Simulation summary

formula; symmetry; system; functional; remark; formation energy [eV]
ordered PbS0.125Se0.75Te0.125; No. 65; neutral tellurium-on-lead antisite (next to 6 Se), pure-element reservoirs, 32-atom supercell; r²SCAN; -; 2.68
AgPtMo5Nb; No. 25; neutral vacant molybdenum site (site 3 of 3), pure-element reservoirs, 32-atom supercell; SOGGA11; doubtful: it includes the strain energy of another functional's geometry; 1.39
La2Rh3PtP4; C222; neutral C interstitial, 30-atom cell, from the pure elements; rev-vdW-DF2; doubtful: it includes the strain energy of another functional's geometry; 2.51
ordered ZnSe0.125Te0.875; No. 8; neutral vacant zinc site (site 4 of 6), pure-element reservoirs, 32-atom supercell; rev-vdW-DF2; doubtful: it includes the strain energy of another functional's geometry; 1.91